DFT results

| compound | space group | theory | remark | formation energy [eV/atom] |
|---|---|---|---|---|
| In-Au-Sn compound In2Au2Sn3 | No. 139 | mBEEF | doubtful: it includes the strain energy of another functional's geometry | -0.01 |